We ran DFT (PBEsol) on orthorhombic CaPtO₃ (Cmcm, no. 63) and found that its formation energy per atom is -1.68 eV atom⁻¹.
When cubic Ca₃InO (Pm3̄m, no. 221) is calculated with r2SCAN+D3(BJ), the calculated bandgap energy is 0.00 eV.